First-principles data

| formula | symmetry | system | method | remark | result |
|---|---|---|---|---|---|
| Hf2TiV2S10 | P-3m1 | neutral S vacancy (site 2 of 5), 45-atom cell, from the pure elements | vdW-DF-C09 | doubtful: it includes the strain energy of another functional's geometry | formation energy 2.5 eV |
| CrPd5Te | P4/mmm | - | r2SCAN+rVV10 | not the ground state | D(E) averaged from about 0.4 eV below to about 0.4 eV above E$_{F}$ 0.762 states/eV per atom; spin polarization near E$_{F}$ 61.61 %; maximum atom-resolved spin moment 3.676 μ_B |